When Al₃Pt₂Sc (P6/mmm, No. 191) is calculated with LDA, the formation energy from the elements is -0.93 eV atom⁻¹.

We ran r²SCAN on O₈SbScV₂ (P2, No. 3) and found that its formation energy from the elements is -2.49 eV atom⁻¹.

When InB3P2Sb2 (Cmm2) is calculated with PET-OMAD-S (machine-learned potential), the formation energy from the elements is 0.34 eV atom⁻¹.

When Cu₆Se₈TaV (P4̄m2, No. 115) is calculated with PBEsol, the formation energy from the elements is -0.47 eV atom⁻¹.

We ran LDA on AgCuHfSe3 (Cmcm) (remark: doubtful: it includes the strain energy of another functional's geometry) and found that its formation energy from the elements is -0.64 eV atom⁻¹.

We ran PET-MAD-S 1.6 (machine-learned potential) on Ti2In2N (R-3m) and found that its formation energy from the elements is -0.99 eV atom⁻¹.

When ordered Sr₀.₅Ca₀.₅ZrO₃ (Pmc2₁, No. 26) is calculated with PBEsol, the formation energy from the elements is -3.37 eV atom⁻¹.

We ran SCAN on Au₃KNa₂PSb (R3m, No. 160) and found that its formation energy from the elements is -0.54 eV atom⁻¹.

When GaTaO4 (Pnc2) is calculated with MACE-MPA-0 (machine-learned potential), the formation energy from the elements is -2.58 eV atom⁻¹.

We ran SevenNet-0+D3(BJ) (machine-learned potential) on ordered InAl₀.₅Ga₀.₅O₃ (Cm, No. 8) and found that its formation energy from the elements is -2.02 eV atom⁻¹.

When IrLi₂Sb (F4̄3m, No. 216) is calculated with HSE06, the formation energy from the elements is -0.50 eV atom⁻¹.

When CPSb₂Ta₄ (P3̄m1, No. 164) is calculated with PBEsol, the formation energy from the elements is -0.32 eV atom⁻¹.